* hexagonal Hf<sub>6</sub>Sn<sub>2</sub>Zn in P-62m: r2SCAN meta-GGA G 68.5 GPa, elastic modulus 173 GPa, Poisson ratio (ν) 0.26, D<sub>calc</sub> 11.9 g/cm3, bulk modulus B 121 GPa, universal anisotropic index 0.43
* SrSnS3 in Pnma: r2SCAN + SOC spin-orbit-induced spin splitting in the valence band 0.00 meV, valence-band spin-splitting strength α<sub>v</sub> 0.00 eV Å, conduction-band spin splitting 0.00 meV, linear spin-splitting coefficient of the conduction band 0.00 eV Å
* orthorhombic N<sub>2</sub>Na<sub>2</sub>Si in Pbcn: r2SCAN shifted to the HSE06 gap long-wavelength refractive index 1.85, ε<sub>∞</sub> 3.43, index of refraction at 589 nm 1.89, long-wavelength birefringence 0.130, double refraction for 589 nm light 0.136, ν<sub>d</sub> 33
* triclinic C<sub>18</sub>H<sub>14</sub>CuN<sub>8</sub>O<sub>8</sub>S<sub>2</sub> in P-1: r2SCAN+rVV10 mean atoms-in-molecules (AIM) basin volume for Cu 9.9 Å3, mean atoms-in-molecules (AIM) basin volume for C 8.1 Å3, mean atoms-in-molecules (AIM) basin volume for O 16.3 Å3, mean atoms-in-molecules (AIM) basin volume for N 14.7 Å3, mean atoms-in-molecules (AIM) basin volume for H 3.9 Å3, mean atoms-in-molecules (AIM) basin volume for S 25.4 Å3
* rhombohedral I<sub>6</sub>O<sub>18</sub>PaRb<sub>2</sub> in R-3: HSE06 hybrid DFT calculated band gap E<sub>g</sub> 1.9 eV
* FeTaMoO6 in P4_2nm, tetragonal: r2SCAN+U average Fe Bader charge 1.54 e, average Ta Bader charge 3.04 e, average Mo Bader charge 2.70 e, average O Bader charge -1.21 e
* orthorhombic H<sub>5</sub>Li<sub>2</sub>Ni in Cmcm: r2SCAN meta-GGA calculated direct band gap 0.18 eV
* orthorhombic MnVF<sub>5</sub>·2H<sub>2</sub>O in Imma: r2SCAN+U 11 component of the elastic stiffness tensor in Voigt notation 140 GPa, 12 component of the elastic stiffness tensor in Voigt notation 53.7 GPa, 13 component of the elastic stiffness tensor in Voigt notation 38.2 GPa, 22 component of the elastic stiffness tensor in Voigt notation 83.0 GPa, 23 component of the elastic stiffness tensor in Voigt notation 34.2 GPa, 33 component of the elastic stiffness tensor in Voigt notation 67.8 GPa